PBEsol run on monoclinic lithium carbonate, -0.75% biaxial strain in the (100) plane finished: conduction-band effective mass = 1.79 m_e
PET-OMat-S (machine-learned potential) run on monoclinic ordered Ba0.5Sr0.5Ga2Te4 (space group C2), +1.5% uniaxial strain along [001] finished: elastic strain energy = 0.672 meV atom⁻¹, tension-positive uniaxial stress = 0.400 GPa
PBEsol+D3 run on orthorhombic ordered Cd0.5Zn0.5F2 (space group Cmmm), at 12 GPa (remark: without LO-TO splitting) finished: ω_max(Γ) = 594 cm-1
r2SCAN run on monoclinic CSiSnTa (space group Cm), at 0.5 GPa finished: D(E) averaged from about 0.4 eV below to about 0.4 eV above EF = 0.309 states/eV per atom